Calculated properties

compound, case, functional, remark, zinc 2p core-level binding energy minus its mean value in the film without defects [eV]
amorphous InGaZnO4 (cooled at 3 K/ps), "Zn atom (neighbours O at 1.80, 1.85 and 1.99 Å; nearest metal Zn at 2.85 Å; 2.4 Å from the defect) at an O vacancy (charge +2; the missing O was bonded to 2 In, 1 Ga and 1 Zn; nearest metals In at 2.3 Å, Zn at 2.4 Å, In at 2.4 Å, Ga at 2.7 Å and Zn at 3.2 Å)", LAK ΔSCF on r²SCAN geometries, "not checked against measurements; a learned potential made the glass; without the cell's charged background, about 0.2 eV higher per unit of positive charge", 1.06